DFT results

Compound & Symmetry & System & Method & Remark & Result \\
\hline
PtAl₄Ge & - & (101) surface slab, with a thickness of about 14 Å, orientation given in the ordered crystal's own axes & HSE06 & doubtful & vacuum work function 3.98 eV \\
RhPt₃Al₄ & R3 & Pb substituting for Al (PbAl) (next to 6 Al, 5 Pt and 2 Rh), 1/16 substitution & HSE06 & - & electronic DOS in a window of about ±0.4 eV centered on the Fermi energy 0.340 states/eV per atom \\
Mo₅Sb₄ & I4/m & Pb substituting for Sb (PbSb), 1/12 substitution & r²SCAN & - & ΔE_sub 0.90 eV \\
Cr₃GeC & Cmcm & Si substituting for Ge (SiGe), 1/6 substitution & GGA-PBEsol & - & ΔE_sub -0.58 eV \\
IrWO₅ & Amm2 & N substituting for O (NO) (next to 2 W), dopant: N, 5% & r²SCAN & - & unit-cell edge length a 3.761 angstrom; lattice constant b 3.911 angstrom; lattice parameter c 12.39 angstrom; average bond length at the dopant site (2 nearest neighbors) 1.827 angstrom; volumetric strain based on volume per atom 0.159 % \\
Ca₂Pt₂Ge & Fdd2 & neutral Ge antisite on the Pt site (GePt), 30-atom supercell & GGA-PBEsol & - & electronic DOS in a window of about ±0.4 eV centered on the Fermi energy 0.398 states/eV per atom \\
Ru₃Co₅ & Cmm2 & neutral Co-site vacancy (VCo) (next to 6 Co and 6 Ru), 32-atom supercell & r²SCAN & - & electronic DOS in a window of about ±0.4 eV centered on the Fermi energy 1.095 states/eV per atom; spin polarisation near the Fermi level -15.82 %; cell spin magnetic moment 34.54 Bohr magnetons; largest single-site spin moment (m_max) 1.962 Bohr magnetons \\
Ba₄FeBi₃O₁₂ & Im-3m & neutral O-site vacancy (VO) (next to 2 Bi), 40-atom supercell & optPBE-vdW & - & electronic DOS in a window of about ±0.4 eV centered on the Fermi energy 0.135 states/eV per atom; largest single-site spin moment (m_max) 3.457 Bohr magnetons \\
In3Al2P4Sb & R3m & (11-20) surface, 6.2 Å film & HSE06 & - & surface energy σ 0.71 J/m2 \\
MnSe (manganese(II) selenide) & I-4m2 & neutral native Se interstitial (Seᵢ), 32-atom supercell & GGA-PBEsol & - & cell spin magnetic moment 0.000 Bohr magnetons; largest single-site spin moment (m_max) 4.074 Bohr magnetons \\
Sc₆InGa & P4/mmm & neutral Sc-site vacancy (VSc) (next to 4 In and 8 Sc), supercell size: 32 atoms, reference: pure elements & r2SCAN+SOC & - & E_f 1.38 eV \\
NiAg₇Al₈ & Pm-3m & - & r2SCAN+rVV10 & - & ΔHf 0.00 eV atom⁻¹ \\
Mn₂Fe₅ & P-1 & (100) surface plane, 8.7 Å thick layer & GAM & - & electronic DOS in a window of about ±0.2 eV centered on the Fermi energy 1.003 states/eV per atom; spin polarisation near the Fermi level -70.40 %; largest single-site spin moment (m_max) 3.965 Bohr magnetons \\
Mg₂La₃In & P4/mmm & (110) surface plane, 8.3 Å thick layer & r²SCAN & - & electronic DOS in a window of about ±0.2 eV centered on the Fermi energy 1.142 states/eV per atom \\
weissbergite (thallium antimony disulfide) & P-1 & (100) surface plane, 8.6 Å thick layer & LDA & - & IP 5.27 eV \\
Cd2ZnS3 & Pmn21 & (100) surface, 8.0 Å film & r2SCAN+D4 & - & electron affinity (EA) 3.98 eV \\